First-principles data

| crystal | symmetry | functional | remark | enthalpy of mixing ΔH$_{mix}$ from the Pm end members K$_{3}$RbAg$_{2}$Bi$_{2}$ and Na$_{3}$RbAg$_{2}$Bi$_{2}$ [meV/atom] |
|---|---|---|---|---|
| Ag$_{2}$Bi$_{2}$K$_{2}$NaRb | Pm, monoclinic | revPBE0 | doubtful: it includes the strain energy of another functional's geometry | 3.362 |